With DFT-PBEsol, we obtain for YRu2Li3 (P6/mmm) a B$_0$ of 76 GPa.